Computed values

## CuRh₁₂Fe₃ [P4/mmm]
DFT (r2SCAN) results
Bader volume averaged over Fe sites: 9.8 Å^3
Bader volume averaged over Rh sites: 14.6 Å^3
Bader volume averaged over Cu sites: 10.4 Å^3

## Zn(IO3)2·2H2O [P-1]
r²SCAN+rVV10 shifted to the HSE06 gap results
RI at 589 nm (vibration direction 15° from a): 1.80
refractive index at 589 nm nearly normal to the ab plane: 1.98
n (λ = 589 nm, E at 9° to b): 2.02

## NiCo₇P₄ [Pm]
DFT (r2SCAN) results
net magnetization: 0.0 μB/atom

## half-Heusler BiNiHo
DFT (r2SCAN) results
electron effective mass m_n* (density of states): 2.7 mₑ
N_C (300 K): 1.1e+20 per cm³
energy distance from the lowest conduction band to the next: 1.84 eV
hole eff. mass: 0.27 mₑ
hole DOS mass m_dh: 0.82 mₑ
VB effective density of states at 300 K: 1.9e+19 per cm³